Calculated properties

PBEsol ΔSCF on r2SCAN+rVV10 geometries run on silanol-terminated SiO2 (α-cristobalite, (101) face) with 4.9 single ≡Si–OH sites per nm², surface O atom (bonded to H, and to P of the adsorbate; accepting an H bond from O, donating an H bond to O; 1.4 Å above the adsorbate-free surface's top heavy atom) beside reacted PF5 (split into F4HOP (with OH from the slab, with no bond to the surface) and F (on Si)), adsorption density 0.61 nm⁻² (remark: its lab check passed, but had no case like this; other products may be lower) finished: O 1s XPS binding energy referred to the vacuum level of the surface before adsorption and calibrated to a single measured peak = 539.42 eV, O 1s core-level shift with respect to the substrate line = 1.47 eV
PBEsol ΔSCF on r2SCAN+rVV10 geometries run on hydroxylated monoclinic HfO2(-111), with 2.3 terminal OH and 2.3 bridging OH per nm², surface O atom (bonded to H, O and Hf; donating an H bond to F; 0.1 Å below the adsorbate-free surface's top heavy atom) beside reacted F2 (split into 2 × F (on Hf)), coverage 0.76 per nm² (remark: its lab check passed, but had no case like this; other products may be lower; less sure, as electrons probably drifted into a level that the hole pulls down) finished: O 1s XPS binding energy referred to the vacuum level of the surface before adsorption and calibrated to a single measured peak = 538.86 eV, O 1s core-level shift with respect to the substrate line = 3.51 eV